Calculated properties

- amorphous SiO2 with 4.1 OH per nm², reaction O-H* + Ru(dmbd)(CO)3 → O-Ru(CO)3(dmbd·H)* (Ru(dmbd)(CO)3 = tricarbonyl(2,3-dimethylbutadiene)ruthenium) at a full inhibitor layer of acetic acid (bound by AcOH + OH* → C2H3O2* + H2O; 3.4 per nm²), 1.45 nm² cell: optB88-vdW//r²SCAN+rVV10 (remark: not checked against measurements; one patch of a glass that a learned potential made; the slab has a lower form) transition-state energy (relative to the separated reactants) 1.80 eV, activation barrier (from the adsorbed state) 2.77 eV, reaction energy (from the separated reactants to the adsorbed products) 0.00 eV